{"compound": "Li2EuO2", "space_group": "P-3m1", "method": "r2SCAN meta-GGA", "density [g/cm³]": 5.69, "energy above competing phases [meV/atom]": 86, "cohesive energy [eV/atom]": 4.52, "states at Fermi level [per eV per atom]": 0.16}
{"compound": "La2Rh4P3", "space_group": "I-4m2", "method": "r2SCAN meta-GGA", "density [g/cm³]": 8.05, "cohesive energy [eV/atom]": 5.66, "states at Fermi level [per eV per atom]": 0.28}
{"compound": "titanium dioxide", "space_group": "R-3m", "method": "r2SCAN meta-GGA", "formation energy [eV per atom]": -3.2, "measured": "TiO2 (TiO2 type): formation enthalpy = -945 kJ/mol"}
{"compound": "mitrofanovite Pt3Te4", "space_group": "R-3m", "method": "r2SCAN+rVV10", "formation energy [eV per atom]": -0.4}
{"compound": "Rb3TaS4", "space_group": "Pnma", "method": "DD-r2SCANH with spin-orbit coupling", "calculated band gap [eV]": 5.0}
{"compound": "Ca(O2)2", "space_group": "Cmmm", "method": "r2SCAN meta-GGA", "largest atomic moment [μB]": 0.32, "magnetisation [T]": 0.00, "lead of parallel spins over the best other order [meV per magnetic atom]": -13}
{"compound": "Cs4Pb4Sn5", "space_group": "I4mm", "method": "HSE06 hybrid DFT", "calculated least direct gap [eV]": 1.89}
{"compound": "Cs2RbMnO4", "space_group": "P21/m", "method": "r2SCAN+U", "volume [Å³ per atom]": 22}